DFT-PBEsol gives a neutral missing silicon atom in willemite-II silicon nitride (I-43d) (calculated in a cell of 28 atoms) a total spin moment per cell of 4 μB and a largest single-site spin moment (m_max) of 0.232 μB.
HSE12 gives a molybdenum substitutional in alpha-tin (1 out of 32) a total spin moment per cell of 2 μB and a largest single-site spin moment (m_max) of 2.225 μB.